Simulation summary

r2SCAN+rVV10 predicts that the potassium indium iodide K$_5$InI$_6$ (space group C2/m) has a K 3p orbital occupancy per atom of 6.0, an occupied K 3p band center relative to the valence band maximum of -13.27 eV, an In 5s orbital occupancy per atom of 2.0, an occupied In 5s band center relative to the valence band maximum of -2.47 eV, an In 5p orbital occupancy per atom of 1.0 and an I 5p orbital occupancy per atom of 5.7.